First-principles data

Mg$_{3}$Y$_{2}$Cu$_{2}$ (Cmmm) was studied in LDA, where its V/N equals 20.9 Å3/atom. Rb$_{2}$KNb$_{3}$O$_{9}$ (P3m1) was studied in GGA-PBEsol, where its V/N equals 13.2 Å3/atom. Mn$_{2}$Fe$_{10}$CoNi (Amm2) was studied in MEAM (force field), where its V/N equals 11.8 Å3/atom. Cu3AgNb4O12 (P1) was studied in SevenNet-0 (machine-learned potential), where its V/N equals 11.8 Å3/atom.